Computed values

Crystal & Space group & Theory & Result \\
\hline
Al$_2$TeS$_5$ & R$\bar{3}$m, No. 166 & r2SCAN+rVV10 & calculated smallest direct band-gap energy E$_g$,dir 1.46 eV \\
BaAuP & P6$_3$/mmc, No. 194 & G0W0 from HSE06 with spin-orbit coupling & E$_{inv}$ (G0W0, negative for inverted bands) -0.18 eV; class margin from G₀W₀ quasiparticle energies 0.02 eV; lasting inversion energy from one-shot GW 0.00 eV \\